DFT results

HfZr2TiC2N2 in C2/m by DFT (PBEsol) => density of states within about 0.4 eV of the Fermi level 0.306 states/eV per atom, energy of mixing from HfTi3C2N2 and HfZr3C2N2 in the R-3m structure 35.66 meV/atom
Mg6GaSn in P4/mmm, neutral Ga_Mg (next to 8 Mg and 4 Sn), 32-atom cell by r2SCAN+D3(BJ) => density of states within about 0.4 eV of the Fermi level 0.347 states/eV per atom
molybdenum diphosphide (MoP2) in Cmc2_1, Ni_Mo, 1 in 12 by DFT (r2SCAN) => density of states within about 0.4 eV of the Fermi level 0.218 states/eV per atom
NbRuPt2 in P4/mmm, neutral Nb_Ru, 32-atom cell by hybrid DFT (HSE06) => density of states within about 0.4 eV of the Fermi level 0.487 states/eV per atom
ScPd4CuGa2 in P4/mmm, neutral Pd_Sc, 32-atom cell by BEEF-vdW => density of states within about 0.4 eV of the Fermi level 0.468 states/eV per atom
Sc4ZrPd5 in P4/mmm by rMS-RPBEl => density of states within about 0.4 eV of the Fermi level 0.740 states/eV per atom
TaW2N3 in P3m1, O_N (site 3 of 6), 1 in 24 by DFT (PBEsol) => density of states within about 0.4 eV of the Fermi level 0.614 states/eV per atom
Hf3P in I-4, Ti_Hf (14-fold site), 8.33% Ti by optB88-vdW => density of states within about 0.4 eV of the Fermi level 0.748 states/eV per atom
Mg3ZrPt2 in Pmc2_1 by hybrid DFT (HSE06) => density of states within about 0.4 eV of the Fermi level 0.419 states/eV per atom
Ti5ZnGa2 in C2/m, Au substituting for Zn, 1 in 4 by DFT (PBEsol) => density of states within about 0.4 eV of the Fermi level 0.970 states/eV per atom
Co5Ni7B4 in P1 by DFT (r2SCAN) => density of states within about 0.4 eV of the Fermi level 0.772 states/eV per atom, spin polarisation near the Fermi level -48.28 %, largest spin moment on one atom 1.815 μB
Sn3Sb2As in I4/mmm, neutral V_Sb, 30-atom cell by HSE03 => density of states within about 0.4 eV of the Fermi level 0.418 states/eV per atom
Ta6NbMo in Cmmm by TM => density of states within about 0.4 eV of the Fermi level 1.252 states/eV per atom
Cr2FePt9 in P4/mmm, neutral Pt_Fe, 48-atom cell by DFT (PBEsol) => density of states within about 0.4 eV of the Fermi level 1.139 states/eV per atom, spin polarisation near the Fermi level 31.65 %, net spin moment of the cell 33.88 μB, largest spin moment on one atom 3.322 μB
Cu3Al in Pmmn, Mg_Al, 1 in 8 by hybrid DFT (HSE06) => density of states within about 0.4 eV of the Fermi level 0.254 states/eV per atom
HfRhCoIn in I-4m2, Cu_Co, 1 in 8 by DFT (r2SCAN) => density of states within about 0.4 eV of the Fermi level 0.367 states/eV per atom, spin polarisation near the Fermi level 14.57 %, net spin moment of the cell 1.847 μB, largest spin moment on one atom 1.529 μB
SrMgPd5P2 in P4/mmm, Se substituting for P, 1 in 8 by optPBE-vdW => density of states within about 0.4 eV of the Fermi level 0.376 states/eV per atom
Ti3Nb2W2N7 in P3m1, Hf substituting for W (site 2 of 2), 12.5% Hf by DFT (PBEsol) => density of states within about 0.4 eV of the Fermi level 0.396 states/eV per atom
V4Se7S in P3m1 by r2SCAN+D3(BJ) => density of states within about 0.4 eV of the Fermi level 0.479 states/eV per atom, spin polarisation near the Fermi level 71.11 %, largest spin moment on one atom 1.397 μB
Cu7GaAl4 in P-1, neutral V_Al (next to 3 Al, 8 Cu and 1 Ga), 24-atom cell by HISS (remark: doubtful) => density of states within about 0.4 eV of the Fermi level 0.184 states/eV per atom
Ca2MgNi2 in C2/m by vdW-DF3-opt2 => density of states within about 0.4 eV of the Fermi level 0.486 states/eV per atom
Ta3Fe3Co5Sn in Cm by DFT (r2SCAN) => density of states within about 0.4 eV of the Fermi level 1.014 states/eV per atom, spin polarisation near the Fermi level -16.38 %, largest spin moment on one atom 2.436 μB
Ta5WAl2C4 in P-3m1 by DFT (r2SCAN) => density of states within about 0.4 eV of the Fermi level 0.297 states/eV per atom
MgLa2MnC in P4/mmm, N substituting for C, 1 in 6 by hybrid DFT (HSE06) => density of states within about 0.4 eV of the Fermi level 0.560 states/eV per atom, spin polarisation near the Fermi level 11.78 %, net spin moment of the cell 17.02 μB, largest spin moment on one atom 3.568 μB
Sc3RhZn8 in Cm, neutral V_Sc (next to 1 Rh, 3 Sc and 12 Zn), 36-atom cell by DFT (PBEsol) => density of states within about 0.4 eV of the Fermi level 0.509 states/eV per atom
TiNb5Ni9 in Cm by hybrid DFT (HSE06) => density of states within about 0.4 eV of the Fermi level 0.627 states/eV per atom
Sr3Ag3Zn8 in C2/m, Ga_Zn (5-fold site), 1 in 16 by DFT (PBEsol) => density of states within about 0.4 eV of the Fermi level 0.452 states/eV per atom
Mo3ReS4Se4 in P3m1, I substituting for Se (site 3 of 4), 1 in 12 by r2SCAN+D3(BJ) => density of states within about 0.4 eV of the Fermi level 0.451 states/eV per atom
LaPt6Ge3Si in P-6m2, Ni substituting for Pt (11-fold site), 1 in 18 by hybrid DFT (HSE06) => density of states within about 0.4 eV of the Fermi level 0.297 states/eV per atom
potassium iron(II) fluoride (KFeF3) in Pm-3m, O_F, 8.33% O by r2SCAN+rVV10 => density of states within about 0.4 eV of the Fermi level 0.361 states/eV per atom, spin polarisation near the Fermi level -99.99 %, net spin moment of the cell 17 μB, largest spin moment on one atom 3.757 μB
WPt2 in Immm, Sn substituting for W, 1 in 9 by r2SCAN+SOC => density of states within about 0.4 eV of the Fermi level 0.491 states/eV per atom
Ba2CuO3 in Immm, Pd_Cu, 1 in 5 by DFT (r2SCAN) => density of states within about 0.4 eV of the Fermi level 0.101 states/eV per atom